Calculated properties

At the GFN1-xTB (tight binding) level, Mo4S3Se5 (space group Pm) (+1% uniaxial strain along [100], other dimensions held) (remark: doubtful: it relaxed to a cell whose proportions differ from the given one's by over 8%) shows an average electron effective mass of 0.87 m_e.

At the r2SCAN level, InGa2Al2Sb5 (space group R3m) (remark: doubtful: the gap is so narrow that the bands may be inverted) shows an average electron effective mass of 0.04 m_e.

At the r2SCAN level, ScAlN2 (space group P4/mmm, no. 123) (+0.8% equibiaxial strain in (110)) shows an average electron effective mass of 0.28 m_e.

According to LDA, CdSnO2 (space group P4mm, no. 99) has an average electron effective mass of 0.35 m_e.

According to LDA, Pb2TiSnO6 (space group P4/mmm, no. 123) (remark: doubtful) has an average electron effective mass of 0.68 m_e.

At the PBEsol level, SrPbTi2O6 (space group I-42m, no. 121) (-1% equibiaxial strain in (001)) (remark: doubtful: the result may have an error that comes from the set-up or the analysis) shows an average electron effective mass of 0.66 m_e.

At the PBEsol level, cubic ZrO2 (space group Fm-3m) shows an average electron effective mass of 0.76 m_e.

At the PBEsol level, CdMg3O4 (space group Pm, no. 6) shows an average electron effective mass of 0.29 m_e.

According to GLLB-SC, Ge3Si3N8 (space group C2, no. 5) has an average electron effective mass of 0.33 m_e.

At the PBE+D4 level, Ga4Al4As7Sb (space group Pm, no. 6) (-3% uniaxial deformation along [001]) shows an average electron effective mass of 0.07 m_e.

According to LDA, Mg3S2Te (space group P3m1, no. 156) has an average electron effective mass of 0.23 m_e.

According to LDA, NaCrSe2 (space group R-3m, no. 166) (+0.75% uniaxial deformation along [1-100]) (remark: doubtful) has an average electron effective mass of 0.33 m_e.

When unstrained BaO (phase not stated) is measured, the electron mass is 0.86 m_e (500 to 700 K, polaron, Hall mobility). At the PBE+D3(BJ) level, baria (space group P4/nmm, no. 129) (lattice fixed to that of PbO) shows an average electron effective mass of 0.44 m_e.

According to GFN1-xTB (tight binding), GeSi2N4 (space group R3m, no. 160) (-2.4% uniaxial deformation along [1-100]) has an average electron effective mass of 1.01 m_e.

At the GLLB-SC level, Mg6SnZnSe8 (space group C2/m, no. 12) shows an average electron effective mass of 0.33 m_e.

At the rVV10 level, GeBiSbSe4 (space group R3m, no. 160) (remark: doubtful) shows an average electron effective mass of 0.17 m_e.